Computed values

With r²SCAN, we obtain for SrMg2Zn2Si2 (space group R-3m) a ⟨q_Bader⟩(Sr) of 1.34 e, a ⟨q_Bader⟩(Mg) of 1.53 e, a ⟨q_Bader⟩(Zn) of -0.48 e and a ⟨q_Bader⟩(Si) of -1.72 e.